HSE06 on r²SCAN geometries predicts that an O atom (bonded to 2 Ga and 1 Zn; 2.91 Å from the defect) at an O vacancy holding one H (charge +1; as H on metal; the missing O was bonded to 2 In and 1 Zn; nearest metals In at 2.0 Å, In at 2.1 Å, Zn at 2.2 Å, Zn at 3.1 Å and Ga at 3.2 Å) in low-density amorphous InGaZnO4 (5.24 g/cm³) (remark: such values missed their lab check; a learned potential made the glass; the sign means little, as η is near 1) has an electric quadrupole coupling constant C_Q of the O-17 nucleus of 3.62 MHz.